First-principles data

Calculations on a F_O center in zincite (ZnO) (net charge +1 e) with HSE06 hybrid DFT yield an on-site force constant of F (softest direction) of 3.9 eV/Å², an on-site force constant of F (intermediate direction) of 4.4 eV/Å² and an on-site force constant of F (stiffest direction) of 4.4 eV/Å². Calculations on an O atom (bonded to 2 Ga; to 4 Ga without the defect; 1.98 Å from the defect) at an O vacancy (charge +2; the missing O was bonded to 4 Ga; nearest metals Ga at 1.9 Å, Ga at 2.1 Å, Ga at 2.4 Å, Ga at 2.6 Å and Ga at 3.1 Å) in a-Ga2O3 with r2SCAN meta-GGA (remark: such values missed their lab check; a learned potential made the glass) yield a quadrupole coupling C_Q of ¹⁷O of 4.90 MHz and a field-gradient asymmetry η of 0.46. Calculations on an antiparallel bilayer of MoSe2 midway between AbA BaB and AbA CbC stacking (anion positions in capital letters, lowest atomic plane first) with optB86b-vdW (remark: not checked against measurements; sensitive to the choice of valence shells) yield an energy relative to AbA BaB stacking of 24.57 meV per unit cell and an interlayer spacing between the facing atomic planes of 3.319 Å. Calculations on the transition state of the gas-phase ligand exchange Ta((CH3)3CN)(N(CH3)2)3 + Si2H6 → TaH((CH3)3CN)(N(CH3)2)2 + CH3N(CH3)SiH2SiH3 (singlet reaction channel) with ωB97X-D3(BJ) yield a magnitude of the imaginary frequency of 96 cm-1, a Ta-Si distance (additional bond between the two reactants) of 2.95 Å, a Ta-Si Mayer bond order (additional bond between the two reactants) of 0.18 and a total Hirshfeld charge on the first reactant's atoms of 0.19 e. With RPBE, we obtain for interstitial F at the coincidence interface of B20 CoSi(001) with O-terminated α-quartz SiO2(0001) (interfacial solute density of one atom per 1.54 nm², 8:7 surface cells in coincidence at 0°, SiO2 side strained by 2.9% and 1.8%) (remark: the same calculation in r2SCAN missed its lab check; an idealized interface, with no sites tried inside the SiO2; the partner has distorted; the host has moments that may be an artifact; the interface was relaxed in a higher electronic state; the conductor would break within itself first; the fracture surfaces are metastable; the bare oxygen-rich face may have a lower form) a Rice-Wang change in the work of separation per solute atom (negative if embrittling) (solute on the CoSi fracture surface) of -1.32 eV. With HSE06 hybrid DFT, we obtain for interstitial H in amorphous Ga-Zn oxide (Ga:Zn = 1:2) (mean over 9 sites with 3 Zn around the hydroxyl's O, Fermi level at the conduction band minimum, against ½H2) (remark: a learned potential made the glass; not checked against measurements) a formation energy (charge +1) of -0.30 eV. With r2SCAN+rVV10, we obtain for the reaction Zr-O + H2O → Zr-OH + H-O of one molecule with one Zr-O bond in amorphous ZrO2 (at one 2.02 Å bond picked as typical, with the attacked Zr bonded to 7 O, and the leaving O to 3 Zr at angles of 107° and 145° to the bond, in the product) (remark: a learned potential made the glass; other bonds change too; the attacked bond doesn't fully break) a distance from the attacked Zr to the leaving O of 2.03 Å, a distance from the attacked Zr to the molecule's O of 2.32 Å, a distance from the molecule's O to the transferred H of 3.26 Å and a distance from the leaving O to the transferred H of 1.00 Å. Calculations on a v_Al center in CaAl4 (#139) (Al site, Wyckoff position 4d) with LAK + defect scattering theory (remark: not checked against measurements; a host atom left its site as it relaxed) yield a residual resistivity in the dilute limit (averaged over directions) of 24.3 μΩ cm per at.%.